With DFT (r2SCAN), we obtain for a neutral In vacancy (site 2 of 8) in monoclinic ordered InP<sub>0.5</sub>As<sub>0.25</sub>Sb<sub>0.25</sub> in Cm (32-atom cell, from the pure elements) (remark: doubtful) a formation enthalpy of 3.34 eV.

Calculations on a neutral Zn vacancy in tetragonal barium zinc aluminum germanide BaZn<sub>2</sub>AlGe in I4mm (25-atom cell, from the pure elements) with DFT (r2SCAN) yield a formation enthalpy of 1.05 eV.

With DFT (r2SCAN), we obtain for a neutral Nb vacancy in cubic NbNi<sub>5</sub> intermetallic in F-43m (24-atom cell, Nb-rich) a formation enthalpy of 5.06 eV.

Calculations on a neutral Ga vacancy (4-fold site) in tetragonal LaRuNiGa<sub>2</sub> intermetallic in P4/nmm (30-atom cell, from the pure elements) with hybrid DFT (HSE06) (remark: doubtful: it includes the strain energy of another functional's geometry) yield a formation enthalpy of 2.36 eV.

With DFT (r2SCAN), we obtain for neutral Hf on the Zn site in tetragonal Hf<sub>4</sub>Ir<sub>3</sub>Zn intermetallic in I4/mmm (32-atom cell, from the pure elements) a formation enthalpy of 1.17 eV.

With DFT (PBEsol), we obtain for a neutral O interstitial in trigonal CdTlAsBr<sub>6</sub> in P312 (27-atom cell, from the pure elements) a formation enthalpy of 0.09 eV.

Calculations on neutral Se on the S site (site 2 of 2) in hexagonal ordered MoSSe<sub>0.5</sub>Te<sub>0.5</sub> in P-6m2 (36-atom cell, from the pure elements) with r2SCAN+rVV10 yield a formation enthalpy of 0.35 eV.

Calculations on a neutral vanadium vacancy (site 1 of 4) in orthorhombic vanadium tungsten germanide V<sub>6</sub>WGe in Amm2 (32-atom cell, from the pure elements) with BEEF-vdW (remark: doubtful: it includes the strain energy of another functional's geometry) yield a formation enthalpy of 2.56 eV.

Calculations on a neutral Cs interstitial in CsKIn2Pb2 in P4mm (24-atom cell, from the pure elements) with r2SCAN-L (remark: doubtful: it includes the strain energy of another functional's geometry) yield a formation enthalpy of 0.91 eV.

With r2SCAN+SOC, we obtain for a neutral In vacancy (next to 4 In and 8 Sc) in tetragonal Sc<sub>2</sub>HfIn<sub>3</sub> intermetallic in P4/mmm (24-atom cell, from the pure elements) (remark: doubtful: it includes the strain energy of another functional's geometry) a formation enthalpy of 2.32 eV.

Calculations on a neutral Pd vacancy in Zr3Pd2Zn7 in C2/m (36-atom cell, from the pure elements) with DFT (r2SCAN) yield a formation enthalpy of 1.79 eV.

With DFT (r2SCAN), we obtain for a neutral Cs vacancy in CsVSe3 in C2221 (40-atom cell, from the pure elements) a formation enthalpy of 3.61 eV.

With DFT (r2SCAN), we obtain for a neutral Mo vacancy (14-fold site) in Zr2Mo3Si4 in P21/c (36-atom cell, from the pure elements) a formation enthalpy of 1.86 eV.

Calculations on a neutral Ba vacancy (site 2 of 2) in monoclinic barium indium oxide Ba<sub>2</sub>In<sub>2</sub>O<sub>5</sub> in C2/c (36-atom cell, from the pure elements) with vdW-DF2 (remark: doubtful: it includes the strain energy of another functional's geometry) yield a formation enthalpy of 8.03 eV.

With MS0, we obtain for neutral In on the Ga site in tetragonal ordered In<sub>0.5</sub>Ga<sub>0.5</sub>As in P-4m2 (32-atom cell, from the pure elements) (remark: doubtful: it includes the strain energy of another functional's geometry) a formation enthalpy of 0.20 eV.

With r2SCAN+D3(BJ), we obtain for a neutral Se vacancy (site 1 of 4) in trigonal tin platinum selenide SnPt<sub>3</sub>Se<sub>8</sub> in P-3m1 (36-atom cell, from the pure elements) a formation enthalpy of 2.09 eV.

Calculations on a neutral Si vacancy (site 1 of 3) in Ca2Rh3AlSi4 in P-4m2 (30-atom cell, from the pure elements) with DFT (r2SCAN) yield a formation enthalpy of 1.55 eV.

With PET-OMat-S (machine-learned potential), we obtain for a neutral W vacancy (site 3 of 3) in orthorhombic Ta<sub>3</sub>W<sub>2</sub>Mo intermetallic in Cmmm (36-atom cell, from the pure elements) a formation enthalpy of 3.20 eV.

With DFT (PBEsol), we obtain for a neutral C vacancy in rhombohedral ZrVCN in R-3m (32-atom cell, from the pure elements) a formation enthalpy of 0.41 eV.

With DFT (r2SCAN), we obtain for a neutral Zn vacancy (next to 2 S and 2 Te) in orthorhombic ordered Cd<sub>0.6</sub>Zn<sub>0.4</sub>S<sub>0.8</sub>Te<sub>0.2</sub> in Imm2 (30-atom cell, from the pure elements) a formation enthalpy of 2.43 eV.

Calculations on neutral La on the Pd site in tetragonal LaScPd<sub>2</sub> intermetallic in P4/mmm (32-atom cell, from the pure elements) with MACE-MPA-0 (machine-learned potential) yield a formation enthalpy of 2.49 eV.

With PET-OMat-S (machine-learned potential), we obtain for a neutral Se vacancy (next to 1 Hg and 3 Zn) in triclinic Zn<sub>5</sub>Hg<sub>2</sub>Se<sub>2</sub>Te<sub>5</sub> in P1 (28-atom cell, from the pure elements) (remark: doubtful: a label or description may not fit the structure that was computed) a formation enthalpy of 1.57 eV.

Calculations on a neutral As vacancy (7-fold site) in monoclinic Ni<sub>2</sub>Pd<sub>2</sub>TiZrHfAs<sub>4</sub> in Pm (44-atom cell, from the pure elements) with r2SCAN+SOC (remark: doubtful: it includes the strain energy of another functional's geometry) yield a formation enthalpy of 3.25 eV.

With GAM, we obtain for a neutral O interstitial in monoclinic TiTa<sub>5</sub>W<sub>6</sub> intermetallic in C2/m (24-atom cell, from the pure elements) (remark: doubtful: it includes the strain energy of another functional's geometry) a formation enthalpy of -1.20 eV.

With DFT (r2SCAN), we obtain for neutral Co on the La site in tetragonal MgLa<sub>2</sub>YCo intermetallic in P4/mmm (30-atom cell, from the pure elements) a formation enthalpy of 1.85 eV.

Calculations on a neutral Zn vacancy (12-fold site) in triclinic MgCu<sub>3</sub>Zn<sub>9</sub> intermetallic in P-1 (26-atom cell, from the pure elements) with r2SCAN+D3(BJ) yield a formation enthalpy of 0.76 eV.

Calculations on a neutral Ta-on-Pt antisite in TaRu2Pt in P4/mmm (32-atom cell, from the pure elements) with hybrid DFT (HSE06) (remark: doubtful: it includes the strain energy of another functional's geometry) yield a formation enthalpy of 1.77 eV.

With DFT (r2SCAN), we obtain for a neutral Sb vacancy (6-fold site) in hexagonal barium palladium antimonide BaPd<sub>6</sub>Sb<sub>4</sub> in P-6m2 (33-atom cell, from the pure elements) a formation enthalpy of 1.34 eV.

Calculations on a neutral Sr interstitial in rhombohedral Sr<sub>2</sub>IrNi intermetallic in R3m (28-atom cell, from the pure elements) with hybrid DFT (HSE06) (remark: doubtful: it includes the strain energy of another functional's geometry) yield a formation enthalpy of 2.02 eV.

Calculations on a neutral S vacancy (site 1 of 2) in rhombohedral gallium aluminum sulfide GaAlS<sub>3</sub> in R32 (70-atom cell, from the pure elements) with DFT (PBEsol) yield a formation enthalpy of 2.45 eV.

Calculations on neutral Rh on the Bi site (5-fold site) in monoclinic RhPt<sub>2</sub>Bi<sub>4</sub> intermetallic in C2/m (28-atom cell, from the pure elements) with r2SCAN+SOC (remark: doubtful: it includes the strain energy of another functional's geometry) yield a formation enthalpy of 2.02 eV.

With r2SCAN+rVV10, we obtain for a neutral Se vacancy (site 1 of 4) in triclinic ordered In<sub>0.375</sub>Ga<sub>0.625</sub>Se<sub>0.5</sub>S<sub>0.5</sub> in P1 (32-atom cell, from the pure elements) (remark: doubtful: it includes the strain energy of another functional's geometry) a formation enthalpy of 2.24 eV.